[r2SCAN meta-GGA] amorphous 63.5SiO2–32.3GeO2–4.2Al2O3 (mol%) (remark: a learned potential made the glass): static dielectric constant = 4.71
[r2SCAN meta-GGA] amorphous 60.2SnO2–13.6Al2O3–26.1SiO2 (mol%) (remark: a learned potential made the glass): static dielectric constant = 10.1